Computed values

a single Ti adatom on bare TaC(100); r2SCAN+rVV10 (remark: functionals disagree on its spin); distance to the closest C atom at the energetically most favorable site: 1.93 Å; adatom height at the lowest-energy site, relative to the outermost atom of the clean surface: 1.89 Å; q_Bader at the most stable adsorption site: 0.71 e; adatom local spin magnetic moment, magnitude, by Hirshfeld analysis at the energetically most favorable site: 1.18 μ_B